Computed values

a-SiO<sub>2</sub> with an OH site density of 4.1 sites/nm², reaction O-H* + Ru(EtCp)(dmpd) → O-Ru(EtCp)* + Hdmpd (Ru(EtCp)(dmpd) = (2,4-dimethylpentadienyl)(ethylcyclopentadienyl)ruthenium) at a full inhibitor layer of trimethoxy(propyl)silane (bound by Si(nPr)(OMe)3 + H* → SiC5H13O2* + CH4O; 2.8 per nm²), 1.45 nm² cell, gas at 10 Pa / transition-state theory on optB88-vdW//r2SCAN+rVV10 (remark: not checked against measurements; from a constrained structure, not a true saddle; one patch of a glass that a learned potential made; the slab has a lower form; with estimated vibrations) / Arrhenius activation energy of the reaction from the adsorbed state at 250 °C 3.93 eV / log10(k/s⁻¹) from the adsorbed state at 250 °C -24.5 / log10 of the reactive sticking coefficient at 250 °C -36.1
indium gallium zinc oxide (space group #160), phosphorus incorporated on the oxygen sublattice, on the 3a site with 3 Ga neighbours at a mean 1.91 Å / DD-RSH-CAM / nearest-neighbour P–O distance, charge state +5 1.52 Å / displacement of P from the lattice site in charge state +5 1.49 Å / nearest-neighbour P–O distance, charge state +1 1.64 Å / displacement of P from the lattice site in charge state +1 0.70 Å / nearest-neighbour P–Ga distance, charge state -1 2.18 Å / displacement of P from the lattice site in charge state -1 0.43 Å